{"compound": "NbCr4N", "space_group": "P4/nmm, No. 129", "method": "DFT (r2SCAN)", "average volume per atom [Å^3/atom]": 12.3}